According to HSE06 on r²SCAN+rVV10 geometries, a Pca2_1 ZrO2 (001) slab in vacuum (6 cation layers) (polar c axis, 4 H2O adsorbed on each surface per 27 Å² cell, surfaces labeled by the as-cut polarization) (remark: not checked against measurements) has a total energy of the corresponding bulk phase relative to the bulk m-phase (P21/c) of 62.7 meV per cation. According to r²SCAN on r²SCAN+rVV10 geometries, a T-phase (P42/nmc) HfO2 (112) film with 8 layers of metal ions and vacuum on both sides (Miller indices referred to a 3.6 × 3.6 × 5.2 Å cell, 3 HCl adsorbed per 36 Å² surface cell on each side) (remark: not checked against measurements) has a total energy of the corresponding bulk phase relative to the bulk m-phase (P21/c) of 147.5 meV per cation. According to one-shot HSE06 on r²SCAN+rVV10 orbitals and geometries, a Pca2_1 Hf0.5Zr0.5O2 (111) slab in vacuum (8 cation layers) ([001] polar axis, Hf and Zr on alternating atomic planes, H2O adsorbed on both surfaces at 4 per 45 Å² each) (remark: not checked against measurements) has a total energy of the corresponding bulk phase relative to the bulk m-phase (P21/c) of 66.1 meV per cation.